DFT results

- WMoTe₄, ultrathin sheet: MS2 electron affinity χ 3.9 eV